tetragonal NiRuMo2(100) slab [I4/mmm], 3.8 Å film by LDA (remark: doubtful: it includes the strain energy of another functional's geometry) → γ_surf 3.3 J m-2
CsCl-type RuV(110) slab, 10.5 Å film by r2SCAN+SOC → γ_surf 2.4 J m-2
rhombohedral V3ZrC4(11-20) slab [R-3m], 4.5 Å film by PBEsol → γ_surf 3.3 J m-2
tetragonal Ni3PtFeMn(110) slab [P4mm], 7.4 Å film by SOGGA (remark: doubtful: it includes the strain energy of another functional's geometry) → γ_surf 2.4 J m-2
hexagonal PtPdGe(10-10) slab [P6_3mc], 14.2 Å film by PBEsol → γ_surf 1.9 J m-2
trigonal Zn4Au3Rh2(0001) slab [P-3m1], 8.2 Å film by HSE06 (remark: doubtful: it includes the strain energy of another functional's geometry) → γ_surf 1.2 J m-2
rhombohedral Ni2IrSc4(0001) slab [R-3m], 21.5 Å film by mBEEF (remark: doubtful: it includes the strain energy of another functional's geometry) → γ_surf 1.0 J m-2
Sc4TiAs5 [I4/m], (110) surface, 11.9 Å film by vdW-DF-cx (remark: doubtful: it includes the strain energy of another functional's geometry) → γ_surf 1.3 J m-2
tetragonal PtCo2Mo(100) slab [I-4m2], 5.5 Å film by PBEsol → γ_surf 3.1 J m-2
HfRhSi [Pnma], (010) surface, 7.8 Å film by SevenNet-l3i5 (machine-learned potential) → γ_surf 2.0 J m-2
rhombohedral Cd2Mg2Se3Te(11-20) slab [R3m], 4.3 Å film by HSE06 → γ_surf 0.3 J m-2
tetragonal Cu5Au4Ni(110) slab [P4/mmm], 6.2 Å film by r2SCAN+rVV10 → γ_surf 1.7 J m-2
Ba2ScO4 [I4/mmm], (001) surface, 6.6 Å film by HSE06 (remark: doubtful: it includes the strain energy of another functional's geometry) → γ_surf 0.5 J m-2
V3B2 [P4/mbm], (101) surface, 5.3 Å film by HSE06 (remark: doubtful: it includes the strain energy of another functional's geometry) → γ_surf 4.3 J m-2
cubic DySe(001) slab [Fm-3m], 11.5 Å film by PBEsol → γ_surf 0.6 J m-2
hexagonal ordered Ba0.75Ca0.25(11-20) slab [P-6m2], 4.2 Å film by WC (remark: doubtful: it includes the strain energy of another functional's geometry) → γ_surf 0.4 J m-2